We ran r2SCAN+rVV10 on 1,3-dimethylimidazol-2-ylidene adsorbed on TiN(111), with a full layer of O in the places of the next N, and H on one O in three (coverage 1.08 per nm², reacted: C5H9N2 (with H from the surface, unbound)) (remark: an idealized termination) and found that its d$_{min}$(C_ads-H_surf) is 1.07 Å.